1. gas-phase dissociative ionization e⁻ + Te(NMe2)(OH) → Te(OH) + NMe2⁺ (rearranged) + 2 e⁻: CCSD(T)//ωB97X-D3(BJ) (remark: not checked against measurements) thermochemical threshold at 0 K 7.78 eV
2. gas-phase ion-pair formation e⁻ + ScCp2(SiH3) → ScCp2⁺ + SiH3⁻ + e⁻: PBE0-D3(BJ)//ωB97X-D3(BJ) (remark: not checked against measurements) thermochemical threshold at 0 K 6.26 eV
3. the gas-phase dissociative ionization e⁻ + Cu(nacnac)(OH2) → Cu(OH2) + nacnac⁺ (rearranged) + 2 e⁻, nacnac: N,N'-dimethyl-2,4-pentanediiminato: ωB97M-V//ωB97X-D3(BJ) (remark: not checked against measurements) thermochemical threshold at 0 K 8.03 eV
4. the gas-phase dissociative ionization e⁻ + ReO(NMe2) → ReO + NMe2⁺ (rearranged) + 2 e⁻: r2SCAN-D4//ωB97X-D3(BJ) (remark: not checked against measurements; a ground state's spin is unsure; lacks the spin-orbit correction) thermochemical threshold at 0 K 10.01 eV
5. the gas-phase dissociative electron attachment e⁻ + SePh2 → SePh⁻ + Ph: B2GP-PLYP-D3(BJ)//ωB97X-D3(BJ) (remark: not checked against measurements) thermochemical threshold at 0 K 0.93 eV
6. gas-phase ion-pair formation e⁻ + Co(iPr-amd)2 → Co(iPr-amd)⁺ + iPr-amd⁻ + e⁻, iPr-amd: N,N'-diisopropylacetamidinato: B2GP-PLYP-D3(BJ)//ωB97X-D3(BJ) (remark: not checked against measurements) thermochemical threshold at 0 K 8.26 eV
7. the gas-phase dissociative ionization e⁻ + TiCl4(NCMe) → TiCl3(NCMe)⁺ + Cl + 2 e⁻, NCMe: acetonitrile: CCSD(T)//ωB97X-D3(BJ) (remark: not checked against measurements; some of this molecule's thresholds have a large triples correction) thermochemical threshold at 0 K 10.19 eV
8. gas-phase dissociative ionization e⁻ + Te(NH2)(NEt2) → Te(NEt2)⁺ + NH2 + 2 e⁻: CCSD(T)//ωB97X-D3(BJ) (remark: not checked against measurements; a ground state's spin is unsure) thermochemical threshold at 0 K 9.40 eV
9. gas-phase dissociative ionization e⁻ + Ge(NH2)(dmamp) → Ge(NH2)⁺ + dmamp + 2 e⁻, dmamp: 1-dimethylamino-2-methyl-2-propoxo: ωB97M-V//ωB97X-D3(BJ) (remark: not checked against measurements) thermochemical threshold at 0 K 10.89 eV
10. gas-phase electron-impact dissociative ionization NbF5(NH3) + e⁻ → F⁺ + NbF4(NH3) + 2e⁻: CCSD(T)//ωB97X-D3(BJ) (remark: not checked against measurements) thermochemical threshold at 0 K 22.82 eV
11. the gas-phase dissociative ionization e⁻ + YCp2Br → YCp2⁺ + Br + 2 e⁻: r2SCAN-D4//ωB97X-D3(BJ) (remark: not checked against measurements) thermochemical threshold at 0 K 9.70 eV
12. gas-phase dissociative ionization e⁻ + CoFCl(tmeda) → CoCl(tmeda)⁺ + F + 2 e⁻, tmeda: tetramethylethylenediamine: B2GP-PLYP-D3(BJ)//ωB97X-D3(BJ) (remark: not checked against measurements) thermochemical threshold at 0 K 10.59 eV
13. the gas-phase dissociative electron attachment e⁻ + SiCl3(hmds) → SiCl3⁻ + hmds, hmds: bis(trimethylsilyl)amido: ωB97M-V//ωB97X-D3(BJ) (remark: not checked against measurements) thermochemical threshold at 0 K 1.89 eV
14. the gas-phase dissociative ionization e⁻ + CoCp(CO)(NMe3) → CoCp(CO) + NMe3⁺ + 2 e⁻: r2SCAN-D4//ωB97X-D3(BJ) (remark: not checked against measurements; a ground state's spin is unsure) thermochemical threshold at 0 K 8.11 eV
15. gas-phase dissociative ionization e⁻ + Pt(vtms)(CO)2 → Pt(CO)2⁺ + SiMe3(vinyl) + 2 e⁻, vtms: vinyltrimethylsilane: r2SCAN-D4//ωB97X-D3(BJ) (remark: not checked against measurements) thermochemical threshold at 0 K 10.73 eV
16. gas-phase dissociative electron attachment e⁻ + GaMe2(nBu) → GaMe(nBu) + CH3⁻: CCSD(T)//ωB97X-D3(BJ) (remark: not checked against measurements) thermochemical threshold at 0 K 3.21 eV